DFT results

r2SCAN with semicore states predicts that an O atom (bonded to 1 In, 1 Ga and 1 Zn at 1.87 to 2.20 Å) in low-density amorphous InGaZnO$_{4}$ (4.75 g/cm³) (no defects, quench #7) (remark: such values missed their lab check; a learned potential made the glass) has a quadrupole coupling C_Q of ¹⁷O of -2.92 MHz.

LAK on r2SCAN geometries predicts that an O atom (bonded to 3 In and 1 Zn; to 3 In without the defect; 3.92 Å from the defect) at interstitial H (charge -1; as a hydroxyl; nearest metals Zn at 2.4 Å, Zn at 2.5 Å, In at 2.7 Å, Zn at 2.9 Å and Zn at 3.3 Å) in amorphous oxide with a metal composition of In:Ga:Zn = 5:1:6 (remark: such values missed their lab check; a learned potential made the glass; it may ionize in a larger cell; metals trap two of the electrons, and in HSE06 such forms are almost never as stable as charge +1) has a quadrupole coupling C_Q of ¹⁷O of 1.99 MHz.

HSE06 on r2SCAN geometries predicts that an O atom (bonded to 4 In; 3.03 Å from the defect) at an O vacancy holding two H (charge 0; as two H on metals; the missing O was bonded to 3 In; nearest metals In at 2.0 Å, In at 2.2 Å, In at 2.5 Å, Zn at 2.6 Å and In at 3.6 Å) in amorphous oxide with a metal composition of In:Ga:Zn = 3:1:1 (remark: such values missed their lab check; a learned potential made the glass) has a quadrupole coupling C_Q of ¹⁷O of -0.96 MHz.

DFT-r2SCAN gives an O atom (bonded to 3 In at 2.11 to 2.21 Å) in amorphous oxide with a metal composition of In:Ga:Zn = 2:1:1 (no defects, quench #7) (remark: such values missed their lab check; a learned potential made the glass) a quadrupole coupling C_Q of ¹⁷O of 5.91 MHz and a field-gradient asymmetry η of 0.75.

LAK on r2SCAN geometries predicts that an O atom (bonded to 1 In and 3 Zn; 3.40 Å from the defect) at an O vacancy holding two H (charge +2; as one H on metal and a hydroxyl; the missing O was bonded to 3 In and 1 Zn; nearest metals Zn at 2.1 Å, In at 2.1 Å, In at 2.2 Å, In at 2.7 Å and Zn at 2.8 Å) in amorphous In-Zn oxide (In:Zn = 1:3) (remark: such values missed their lab check; a learned potential made the glass) has a quadrupole coupling C_Q of ¹⁷O of -1.48 MHz.

HSE06 on r2SCAN geometries gives an O atom (bonded to 3 In; to 3 In and 1 Zn without the defect; 3.31 Å from the defect) at interstitial H (charge -1; as H on metal; nearest metals In at 1.8 Å, In at 2.0 Å, Ga at 3.2 Å, In at 3.3 Å and Zn at 3.5 Å) in amorphous oxide with a metal composition of In:Ga:Zn = 10:1:1 (remark: such values missed their lab check; a learned potential made the glass; usually not the lowest form at this charge) a quadrupole coupling C_Q of ¹⁷O of 2.50 MHz.

DFT-r2SCAN predicts that an O atom (bonded to 2 In and 1 Zn; to 2 In, 1 Ga and 1 Zn without the defect; 3.93 Å from the defect) at an O vacancy holding one H (charge -1; as H on metal; the missing O was bonded to 3 Ga; nearest metals Ga at 1.8 Å, Ga at 2.0 Å, Ga at 2.3 Å, In at 2.8 Å and Ga at 2.9 Å) in amorphous oxide with a metal composition of In:Ga:Zn = 1:4:1 (remark: such values missed their lab check; a learned potential made the glass; metals trap two of the electrons, and in HSE06 such forms are almost never as stable as charge +1; includes a lasting rearrangement of the glass) has a quadrupole coupling C_Q of ¹⁷O of 4.97 MHz and a field-gradient asymmetry η of 0.24.

HSE06 on r2SCAN geometries gives an O atom (bonded to 1 Ga and 3 Zn; 2.56 Å from the defect) at interstitial H (charge -1; as a hydroxyl; nearest metals Ga at 2.3 Å, Zn at 2.4 Å, Zn at 2.5 Å, Zn at 2.5 Å and In at 3.1 Å) in amorphous oxide with a metal composition of In:Ga:Zn = 1:1:2 (remark: such values missed their lab check; a learned potential made the glass; it may ionize in a larger cell; metals trap two of the electrons, and in HSE06 such forms are almost never as stable as charge +1) a quadrupole coupling C_Q of ¹⁷O of -1.27 MHz.